Simulation summary

1. AlB2-type scandium diboride: GGA-PBEsol ρλ product along [001] 10.86 10⁻¹⁶ Ω m²
2. Cu2SbTe (space group P-6m2, No. 187): r²SCAN ρλ product along [001] 7.823 10⁻¹⁶ Ω m²
3. Zr4NiSn (space group I422, No. 97), on the lattice of Zr4NiGe: GGA-PBEsol ρλ product along [001] 14.76 10⁻¹⁶ Ω m²
4. BaPdGe3 (space group I4mm, No. 107): GGA-PBEsol ρλ product along [001] 21.95 10⁻¹⁶ Ω m²
5. CaMg3La2 (space group P4/mmm, No. 123): r²SCAN ρλ product along [001] 26.11 10⁻¹⁶ Ω m²
6. Ca2LaInN (space group P4/mmm): r²SCAN ρλ product along [001] 15.13 10⁻¹⁶ Ω m²
7. Sc3Ru2Al (space group P4/mmm): r²SCAN ρλ product along [001] 19.72 10⁻¹⁶ Ω m²
8. LaSn2Ge2 (space group P-3m1, No. 164): GGA-PBEsol ρλ product along [001] 18.70 10⁻¹⁶ Ω m²